Calculated properties

compound  space group  system  method  remark  result
Ba₆Zn₂HgIn₃  Immm, orthorhombic  -  DFT (r2SCAN)  -  bulk modulus 24 GPa
Pt5PdCu6  P2/m  -  PBEsol+DMFT  -  largest lasting moment of a d shell in the paramagnet 0.035 μB; largest instantaneous moment of a d shell 0.650 μB; mass enhancement of the quasiparticles 1.003
titanium trisulphide (TiS₃)  P2₁/m, monoclinic  Bi_{Ti} defect, sublattice concentration 1/8  DFT (LDA)  doubtful  net spin moment of the cell 0.281 μB; largest spin moment on one atom 0.020 μB
NaHgF₃  R3c, rhombohedral  V_{Na}⁰ defect, supercell of 40 atoms  hybrid DFT (HSE06)  doubtful: a missing or small moment may come from starting with too little spin, or none  calculated widest gap near the Fermi level 3.069 eV
HfPd₂Au₆  -  (100) thin film, ≈12-Å-thick layer with the outermost Au substituted by Hg, indices in the ordered crystal's lattice basis  hybrid DFT (HSE06)  -  calculated band gap 0.00 eV
Sc4CoZnGa2  R-3m  Cd substituting for Zn, 1 in 4  PBEsol+DMFT  -  largest lasting moment of a d shell in the paramagnet 0.809 μB; largest instantaneous moment of a d shell 1.609 μB
Sc₃Ru₃BP₂  P6̄2m, hexagonal  -  HSE12s  -  density of states within about 0.2 eV of the Fermi level 0.120 states/eV per atom
bismuth vanadium tetraoxide (BiVO₄)  C2, monoclinic  (100)-oriented surface, thickness t = 12.6 Å  BLYP+U  doubtful: it includes the strain energy of another functional's geometry  surface energy 0.20 J/m2
K₂TiBr₄I₂  C2/m, monoclinic  Nb_{Ti} defect, sublattice concentration 1/4  SOGGA11-X  doubtful  calculated widest gap near the Fermi level 3.623 eV
Mn2Fe4Pt3Ni3  P4mm  -  DFT (r2SCAN)  -  bulk modulus 180 GPa
NpAs2  P4/nmm  (100) surface, 3.9 Å film  DFT (r2SCAN)  -  net moment 1.01 μB/atom
Cs₃F₂Cl  P3̄m1, trigonal  -  SevenNet-l3i5 (machine-learned potential)  -  elastic constant C44 9.07 GPa; Poisson's ratio (Hill average) 0.280; longitudinal speed of sound in a polycrystal 2.424 km/s; transverse speed of sound in a polycrystal 1.341 km/s; elastic Debye temperature 138.0 K
CrAuSe₄  P2/m, monoclinic  V_{Au}⁰ defect, supercell of 24 atoms  DFT (PBEsol)  -  density of states within about 0.4 eV of the Fermi level 0.294 states/eV per atom; net spin moment of the cell 0.001 μB; largest spin moment on one atom 2.712 μB
Y₂ScAlO₆  R3̄, rhombohedral  -  HSE03  -  calculated band gap 5.80 eV
Y₃CuAl₃  P1̄, triclinic  Ge_{Al} defect (next to 2 Al), sublattice concentration 1/12  DFT (r2SCAN)  -  density of states within about 0.4 eV of the Fermi level 0.702 states/eV per atom
tetragonal strontium titanium trioxide  -  Si_{O} defect (4-fold site), sublattice concentration 1/24  PBEsol+SOC  -  net spin moment of the cell 2 μB; largest spin moment on one atom 0.453 μB; largest orbital moment on one atom, in size 0.001 μB
TiIrAl₂(100)  I4̄m2, tetragonal  thickness t = 5.8 Å  DFT (r2SCAN)  -  density of states within about 0.2 eV of the Fermi level 0.632 states/eV per atom
NbWRh₂Ni₄  Cmmm, orthorhombic  -  MACE-MPA-0 (machine-learned potential)  -  volume 13.1 Å³/atom
Ca₃La₂(112̄0)  R3̄m, rhombohedral  thickness t = 7.5 Å  DFT (PBEsol)  -  work function 2.82 eV
Ga6P5Sb  Cm  (010) surface, 11.7 Å film  DFT (PBEsol)  -  surface energy 0.91 J/m2
monoclinic tungstia  P2₁/c, monoclinic  Mg_{W} defect (site 1 of 2), sublattice concentration 1/8  DFT (PBEsol)  -  substitution energy 8.29 eV
MAX-phase V₂GaC  -  -  HSEsol  -  density of states within about 0.4 eV of the Fermi level 0.419 states/eV per atom
Ti₂TaMo₃(112̄0)  P3m1, trigonal  thickness t = 6.8 Å  DFT (r2SCAN)  -  work function 4.70 eV
Hf₃Ta₂S₃Se₇  P3m1, trigonal  Cl_{Se} defect (site 4 of 7), sublattice concentration 1/21  r2SCAN+D3(BJ)  -  density of states within about 0.4 eV of the Fermi level 0.351 states/eV per atom
iridium monoboride (IrB)  P4/nmm, tetragonal  (100)-oriented surface, thickness t = 17.1 Å  DFT (PBEsol)  -  surface energy 2.63 J/m2
1T-palladium diselenide  -  Sn_{Pd} defect, sublattice concentration 1/9  rVV10  -  substitution energy 0.06 eV
SrMg₂Rh₂  I4/mmm, tetragonal  -  SevenNet-0 (machine-learned potential)  -  elastic constant C44 18.54 GPa; Poisson's ratio (Hill average) 0.393
HfTi₃N  Amm2, orthorhombic  -  DFT (r2SCAN)  -  mean distance from Hf to its nearest neighbour 2.216 Å
Ba₂PoMnO₆  Fm3̄m, cubic  -  PBEsol+SOC  not the ground state  net moment 0.30 μB/atom
AlGeO₃(101̄0)  P3̄1m, trigonal  thickness t = 4.2 Å  DFT (PBEsol)  -  calculated band gap 2.81 eV
YCo₃Cu₂  P6/mmm, hexagonal  Bᵢ⁰ defect, 36-atom supercell, elemental reference states  hybrid DFT (HSE06)  doubtful: it includes the strain energy of another functional's geometry  defect formation energy 1.50 eV
Hf₂WTiO₈  Pm, monoclinic  Nb_{Hf} defect (site 1 of 2), sublattice concentration 1/4  DFT (PBEsol)  -  lattice constant a 4.767 Å; lattice constant b 3.053 Å; lattice constant c 9.527 Å; mean distance from the doped site to its 6 nearest neighbours 2.003 Å; change in volume per atom -0.817 %